DFT results

gaseous TiCl2I⁻, triplet, anion of: dichloroiodotitanium | B2GP-PLYP-D3(BJ)//ωB97X-D3(BJ) (remark: the singlet is spin-contaminated, so the true gap is probably about twice this) | singlet energy relative to the triplet (without ZPE) 0.33 eV
gaseous RhOBr2⁻, triplet, anion of: dibromooxorhodium | r²SCAN-D4//ωB97X-D3(BJ) (remark: the singlet is spin-contaminated, so the true gap is probably about twice this) | singlet energy relative to the triplet (without ZPE) 0.27 eV
gaseous Mo(O)H⁺, triplet, cation of: hydridooxomolybdenum | B2GP-PLYP-D3(BJ)//ωB97X-D3(BJ) (remark: the singlet is spin-contaminated, so the true gap may differ much) | singlet energy relative to the triplet (without ZPE) 0.17 eV
gaseous NbI4⁻, triplet, anion of: niobium tetraiodide | PBE0-D3(BJ)//ωB97X-D3(BJ) (remark: the singlet is spin-contaminated, so the true gap is probably about twice this) | singlet energy relative to the triplet (without ZPE) 0.36 eV
gaseous TiH2Cl⁺, triplet, rearranged, cation of: chlorodihydridotitanium | B2GP-PLYP-D3(BJ)//ωB97X-D3(BJ) (remark: the singlet is spin-contaminated, so the true gap is probably about twice this) | singlet energy relative to the triplet (without ZPE) 0.44 eV
gaseous GeEt⁻, triplet, anion of: ethylgermanium | PBE0-D3(BJ)//ωB97X-D3(BJ) (remark: the singlet is spin-contaminated, so the true gap is probably about twice this) | singlet energy relative to the triplet (without ZPE) 0.23 eV
gaseous MoHF2⁺, triplet, cation of: difluorohydridomolybdenum | ωB97M-V//ωB97X-D3(BJ) (remark: the singlet is spin-contaminated, so the true gap may differ much) | singlet energy relative to the triplet (without ZPE) 0.24 eV
gaseous MoO2I⁻, triplet, anion of: iododioxomolybdenum | ωB97M-V//ωB97X-D3(BJ) (remark: the singlet is spin-contaminated, so the true gap may differ much) | singlet energy relative to the triplet (without ZPE) 0.15 eV